amorphous WO3 with 4.1 OH/nm² (model of the native oxide on W), bis(ethylcyclopentadienyl)ruthenium adsorbed on a full inhibitor layer of bis(dimethylamino)dimethylsilane (bound by SiMe2(NMe2)2 + 2 H* → SiC4H13N* + C2H7N; 2.0 per nm²), less one molecule per cell,, in-plane cell area 1.46 nm² | r²SCAN+rVV10 (remark: not checked against measurements; one patch of a glass that a learned potential made) | E_ads of the molecule (negative = bound): -1.09 eV
single Mo adatom on clean GaN(10-10) | r²SCAN+rVV10 (remark: this method missed its lab check on metal adatoms; the adatom is metastable, as it's lower once it enters or rearranges the surface) | E_ads (vs. isolated atom, negative = bound): -2.613 eV
isolated system of one neutral germanium atom and one neutral bromine atom, lowest potential curve found, separated-atom asymptote set to zero | scalar-relativistic CCSD(T) (remark: not checked against measurements) | interaction energy at a separation of 1.1 Å: 80.99 eV | interaction energy at a separation of 1.2 Å: 52.72 eV | interaction energy at a separation of 1.3 Å: 33.84 eV | interaction energy at a separation of 1.4 Å: 21.06 eV | interaction energy at a separation of 1.5 Å: 12.40 eV | interaction energy at a separation of 1.6 Å: 6.581 eV
cleavage of hydrogen from surface-bound CH3NCH2, with CH2NCH2 and H both staying adsorbed, on NiSi2(111) terminated by silicon | optB88-vdW//rev-vdW-DF2 (remark: the same calculation in rev-vdW-DF2 missed its lab check) | activation energy from the adsorbed reactant: 0.81 eV | apparent activation energy relative to the gas-phase reactant: -0.60 eV
the reaction H2O* + Cl* → HCl* + OH* on Al/Co-terminated CoAl(110) | rev-vdW-DF2 | transition-state O–H bond length for the bond being broken: 2.65 Å | length of the forming H-Cl bond in the transition state: 1.31 Å | absolute value of the transition-state imaginary frequency, frozen slab: 153 cm^-1 | net atomic Bader charges summed over the adsorbate in the transition state: -0.85 e | ZPE difference between transition state and initial state: -0.11 eV
unsupported 8-cation-layer ZrO2 (112) slab cleaved from the tetragonal P42/nmc phase, +1.5% biaxially strained bare slab, indexed to a 3.6 × 3.6 × 5.2 Å cell | r²SCAN on r²SCAN+rVV10 geometries (remark: not checked against measurements) | energy of the equally strained parent crystal relative to the unstrained bulk monoclinic (P21/c) phase: 88.9 meV per cation
TiF2 (Fm-3m) | rev-vdW-DF2 (remark: not checked against measurements; open d shells are described poorly without a U) | formation energy: -2.84 eV/atom
reaction Ru(dmbd)(CO)3* + O* → Ru(dmbd)(CO)2* + CO2* on Ru(0001), dmbd: 2,3-dimethylbutadiene | RPBE//rev-vdW-DF2 (remark: this method puts whole depositions too far uphill; a ligand is bound by another atom than usual) | reaction energy E_rxn, non-interacting separate adsorbates: 0.54 eV
FSG (SiOF) with 7 at.% F (modeled as Si36F8O68), reaction Si-F + NH3 → Si-NH2 + HF of one molecule with one Si-F bond, at one 1.58 Å bond picked for a low transition state, with the attacked Si bonded to F at 1.58, O at 1.60, O at 1.61 and O at 1.62 Å, and the leaving F to Si at 1.58 Å, the 2nd of 2 such | r²SCAN+rVV10 (remark: not checked against measurements; the glass is a bond-switching model) | insertion energy of the intact molecule from the gas phase to a site beside the bond in the empty glass: -0.53 eV
CH3CC/Ni(111) | optB88-vdW//rev-vdW-DF2 (remark: the same calculation in rev-vdW-DF2 missed its lab check) | ΔE_form (ref. CH4(g) and H2(g)): 2.99 eV
the reaction CH3NH* → CH3N* + H* on Al-terminated θ-CuAl2(001) | harmonic transition-state theory on optB88-vdW//rev-vdW-DF2 (remark: the same calculation in rev-vdW-DF2 missed its lab check on barriers) | log10(k_1/s⁻¹), forward step, T = 200 °C: 3.7 | log10(k_1/s⁻¹), forward step, T = 300 °C: 5.5 | log10(k_1/s⁻¹), forward step, T = 400 °C: 6.7 | log10 of the reverse rate constant in s⁻¹ at 300 °C, per site at unit coverages: 1.2
H at an interstitial site in amorphous In-Ga-Zn oxide (In:Ga:Zn = 1:2:1 at. ratio), sample #2 (171 atoms), Fermi level at the CBM, relative to ½H2 | r2SCAN (remark: a learned potential made the glass; the activation energy is too high, to judge by measurements) | formation plus migration energy for long-range diffusion, from the lowest-energy site, charge state +1: 0.11 eV
Pt (Fm-3m), Ge substituting for Pt at an intrinsic stacking fault (ISF) on (111) | r2SCAN | QTAIM charge of Ge in the site adjacent to the fault plane: 0.83 e | d_NN(Ge), site closest to fault plane: 2.691 Å | germanium Bader net charge away from the fault (bulk-like site): 0.83 e | Ge nearest-neighbour distance far from the fault plane: 2.752 Å | relaxation volume far from the fault: -0.7 Å^3
bare Cu(111), reaction C5H4N* + H2 → pyridine + H* at a full inhibitor layer of pyridine (bound by pyridine → C5H4N* + ½ H2; 4.7 per nm²), 1.48 nm² cell, gas at 10 Pa | transition-state theory on r²SCAN+rVV10 (remark: this method missed its lab check on layers' densities and losses) | log10 of the back-reaction rate constant in s⁻¹ at 250 °C: 1.8 | Arrhenius desorption energy E_des of the gaseous product, T = 250 °C: 0.58 eV | log10 of the frequency factor for desorption of the gaseous product in s⁻¹ at 250 °C: 17.4 | log10 of the desorption rate constant of the gaseous product in s⁻¹ at 250 °C: 11.7 | base-10 logarithm of the reactive sticking coefficient, 250 °C: -8.6
2H-MoS2 (P63/mmc), F on S's site, with the pure elements as reservoirs | r²SCAN+rVV10 with HSE06 band edges (remark: not checked against measurements) | formation energy ΔE_f with the Fermi level at the center of the bandgap: -0.57 eV | ground-state defect charge for E_F − E_V = E_g/2: 0.00 e
gaseous Re(O)Me, name: methyloxorhenium | PBE0-D3(BJ)//ωB97X-D3(BJ) | IE_v: 8.25 eV
surface reaction c-C6(ads) → chain-C6(ads) on NbSi2(10-12) with Si termination, chain-C6: a chain of bare carbon atoms, ring-C6: a ring of bare carbon atoms | harmonic transition-state theory on optB88-vdW//rev-vdW-DF2 (remark: the same calculation in rev-vdW-DF2 missed its lab check on barriers; the surface itself rearranges) | log10(k_1/s⁻¹), forward step, T = 200 °C: 8.4 | log10(k_1/s⁻¹), forward step, T = 300 °C: 9.3 | log10(k_1/s⁻¹), forward step, T = 400 °C: 10.0 | log10 k_r (s⁻¹) for the reverse reaction at 300 °C: 0.7
AlHF/Mo(110) | r²SCAN+rVV10//rev-vdW-DF2 (remark: the same calculation in rev-vdW-DF2 missed its lab check; some starts fell apart, so it may be short-lived) | formation energy relative to Al(s) and HF(g): -3.01 eV
the gas-phase reaction BiH2(OiPr) → BiH2(OH) + propene | ωB97M-V//PBE0-D3(BJ) (remark: not checked against measurements) | 298 K reaction enthalpy: 63.8 kJ/mol | reaction Gibbs free energy at 298 K and 1 bar: 13 kJ/mol | reaction Gibbs free energy at 500 K and 1 bar: -22 kJ/mol | reaction Gibbs free energy at 700 K and 1 bar: -58 kJ/mol
Ir(111) surface reaction cyclo[CH(O)CHCH2CH2CHCH]* → 1,3-cyclohexadiene* + O*, chd: 1,3-cyclohexadiene | rev-vdW-DF2 | transition-state O–C bond length for the bond being broken: 1.95 Å | absolute value of the transition-state imaginary frequency, frozen slab: 406 cm^-1 | net atomic Bader charges summed over the adsorbate in the transition state: -0.71 e | ZPE difference between transition state and initial state: -0.04 eV
methylated a-SiO2 (SiOCH model) with 2.8 Si-CH3 and 1.4 OH per nm², pyrrole adsorbed, in-plane cell area 1.45 nm² | HSE06-D3(BJ)//r²SCAN+rVV10 (remark: not checked against measurements; one patch of a glass that a learned potential made; the slab may have a lower form) | E_ads of the molecule (negative = bound): -0.75 eV
aqueous reaction H2O + [Si(OH)3(OAl(OH)3)]⁻ → Si(OH)4 + [Al(OH)4]⁻, 1 molar in pure water, molecules treated as undissociated, explicit solvent omitted | r²SCAN-D4/SMD//B3LYP-D4 (remark: checked against only a few measurements) | reaction Gibbs energy Δ_rG at 25 °C: 25.4 kJ/mol
TaCl3(ads) on TaSi2(10-12) with Si termination | optB88-vdW//rev-vdW-DF2 (remark: the same calculation in rev-vdW-DF2 missed its lab check; the surface itself rearranges) | ΔE_ads (negative for stable adsorption): -4.19 eV | ΔE_f (vs. Ta(s), HCl(g), H2(g)): -4.37 eV
F at the Cu/β-Si3N4 coincidence phase boundary, (111) plane of Cu against (0001) plane of β-Si3N4, substitutional solute on the Cu sublattice at 0.5 Å from the interfacial plane, 0.50 nm² per solute, 9:1 supercell matching, rotation 0°, in-plane strain in Si3N4 of -0.3% and -0.3% | r2SCAN (remark: not checked against measurements; an idealized interface, with no sites tried inside the Si3N4; the solute relaxes over 1 Å off that site) | E_seg relative to a substitutional site in bulk Cu (negative if bound): -2.51 eV
Cl-terminated Si(100)-(2×1), one Cl per surface dimer atom, reaction PCl3 → PCl2* + Cl* (opening one of the surface's Si-Si bonds), in-plane cell area 1.18 nm² | rev-vdW-DF2//r²SCAN+rVV10 (remark: not checked against measurements) | ΔE_rxn (separated reactants → adsorbed products): 1.07 eV
reaction Mo(N(CH3)2)4* → Mo(CH3NCH2)(N(CH3)2)3* + H* on Mo/N-terminated β-Mo2N(001) | rev-vdW-DF2 (remark: this method puts whole depositions too far uphill) | reaction energy E_rxn, non-interacting separate adsorbates: -0.61 eV
aqueous cleavage of the Ge-Si bond of Ge(OSiH3)3-SiH3 (a cluster model of SiGe under its native oxide) by water, 3 additional explicit water molecules, pure water, direct pathway without an adduct | ωB97M-V/SMD//B3LYP-D4 (remark: this method missed its lab check; ωB97M-V's barriers for Ge and SiGe are far above those from measured etch rates) | gas-phase electronic energy term in the Gibbs free energy barrier ΔG‡ at 25 °C: 213.3 kJ/mol | continuum solvation contribution to ΔG‡ at 25 °C: -72.1 kJ/mol | zero-point energy contribution to the Gibbs free energy of activation at 25 °C: -4.4 kJ/mol | thermal contribution to the activation enthalpy (excluding zero-point energy) at 25 °C: -2.1 kJ/mol | entropy term (-TΔS) of the free energy barrier at 25 °C: 48.8 kJ/mol
gas-phase reaction BBr3(OMe2) → BBr3 + Me2O | ωB97M-V//PBE0-D3(BJ) (remark: this method missed its lab check) | reaction enthalpy for bond cleavage at 298 K: 60.0 kJ/mol | reaction Gibbs free energy at 298 K and 1 bar: 11 kJ/mol | reaction Gibbs free energy at 500 K and 1 bar: -23 kJ/mol | reaction Gibbs free energy at 700 K and 1 bar: -55 kJ/mol
vitreous CaMgSi2O6, reaction Ca-O + H2O → Ca-OH + H-O of one molecule with one Ca-O bond, site-averaged over 2 representative bonds | PBE0-D3(BJ) on r²SCAN+rVV10 geometries (remark: barely checked against measurements; a learned potential made the glass; probably about 0.2 eV too low, to judge by coupled cluster on molecules; the search is unsure in glasses with a metal; many such bonds gave no path; the molecule may have easier ways to react; at some sites the attacked bond doesn't fully break) | E(TS) − E(free molecule) − E(empty glass): 1.16 eV
bare Cu2O(111), ordered monolayer of the thiol C4H10S (R-SH → RS* + H*, R = butyl, H* on a surface anion) | BEEF-vdW on rev-vdW-DF2 geometries (remark: not checked against measurements; a non-stoichiometric surface may be more stable; a small difference, which magnifies errors; at one density or more, the molecules pull a cation off the surface, and may etch it; at one density or more, includes a rearrangement of the surface) | reaction energy per additional molecule as coverage goes from 3.23 to 4.84 nm⁻² (negative if favourable): -1.5 eV
TiN(111) with a complete O monolayer at the would-be N positions and 1/3 ML of H bound to O, Si atom (in C3H9Si; bonded to 3 C, and to O of the surface) of the adsorbed product of the step O-H* + SiMe3(NMe2) → O-SiMe3* + HNMe2, coverage 1.08 × 10¹⁴ cm⁻² | r²SCAN ΔSCF on r²SCAN+rVV10 geometries (remark: its lab check passed, but had no case like this; an idealized termination; the product may have lower forms; the hole is probably overscreened in this small cell) | E_B(Si 2p3/2) (E_F = 0, calibrated to one experimental line): 101.23 eV
Pt single atom + V_Se(top) + V_Se(bottom), same column, in free-standing 1H-WSe2 monolayer | rev-vdW-DF2 on r²SCAN+rVV10 geometries (remark: not checked against measurements; the saddle is unconfirmed; assumes that the spin changes freely; leaving the opening costs more) | ΔE‡ for passage through the sheet, relative to the landing site: 2.10 eV